At the PBE0+D3(BJ)-ATM level, the (11-20) surface plane of ordered ZnSe0.5S0.5 (space group P3m1, #156) (5.8 Å thick film) shows an EA of 2.75 eV.
According to rev-vdW-DF2, a sheet of Ge2SeTe (space group P21/m) (2 layers) (remark: doubtful: the cells may differ in a second way, such as a distortion that only some of them made, so their differences needn't come from the stated change) has an EA of 4.04 eV.
At the DFT (PBE) level, the (010) surface plane of Ga2InP2As (space group Imm2, #44) (18.0 Å thick film) shows an EA of 4.38 eV.
In experiments on PbS (Fm-3m), the electron affinity is 4.6 eV (300 K). At the HSE06@PBE level, the (001) surface plane of B1 lead monosulfide (11.8 Å thick film) shows an EA of 2.93 eV.
According to HSE06@PBE, the (100) surface plane of Ga2AlPAs2 (space group I-4m2, #119) (5.9 Å thick film) has an EA of 4.76 eV.
At the DFT-LDA level, the (100) surface plane of ordered In0.2Ga0.8As (space group I-4, #82) (4.6 Å thick film) shows an EA of 4.33 eV.
According to AM05, the (010) surface plane of CdHg2Te3 (space group Imm2, #44) (6.9 Å thick film) has an EA of 3.56 eV.
According to DFT-LDA, the Se_{Cl} defect in a sheet of cadmium dichloride (CdCl2) (substituted fraction x = 1/24) (remark: doubtful) has an EA of 7.08 eV.
At the DFT (PBEsol) level, the (010) surface plane of ordered Ga0.5Al0.5N (space group Cm, #8) (6.3 Å thick film) shows an EA of 3.62 eV.
At the DFT-LDA level, the (110) surface plane of RhTaO4 (space group I41md, #109) (7.1 Å thick film) shows an EA of 6.51 eV.
Measurements on V2O5 (Pmmn) find an electron affinity of 6.46 eV. At the r2SCAN+D3(BJ) level, a nanosheet of alpha-divanadium pentoxide (thickness 1 layer) shows an EA of 6.66 eV.
According to HSE06 hybrid DFT, a nanosheet of Hf3SnS6Se2 has an EA of 5.86 eV.
At the PBE+D3(BJ) level, a nanosheet of Bi2SSeTe (space group R3m, #160) (number of layers: 3) (remark: doubtful) shows an EA of 5.57 eV.
According to vdW-DF2, a sheet of BiSbTe3 (space group C2/m) (2 layers) has an EA of 4.35 eV.
In the lab, BN (cubic, F-43m) shows an electron affinity of -0.3 eV. According to rev-vdW-DF2, a nanosheet of boron nitride (BN) (space group P-6m2, #187) (number of layers: 3) has an EA of 1.54 eV.
When HfO2 (phase not stated) is measured, the electron affinity is 2.5 eV. According to optB88-vdW, the (010) surface plane of hafnium(IV) oxide (HfO2) (space group P21212, #18) (10.3 Å thick film) has an EA of 1.63 eV.